- tricarbonyl(1,3-cyclohexadiene)ruthenium adsorbed on bare W(110), molecular adsorption, coverage 0.88 nm⁻²: r2SCAN+rVV10 (remark: at best metastable, as a reacted form is lower in r2SCAN+rVV10) shortest Ru_ads–W_surf bond distance 2.73 Å, shortest C_ads–W_surf bond distance 2.15 Å, shortest O_ads–W_surf bond distance 2.13 Å, largest C-O bond length change, adsorbed minus free molecule 0.221 Å, largest Ru-C bond length change, adsorbed minus free molecule 0.096 Å, largest C-C bond length change upon adsorption -0.013 Å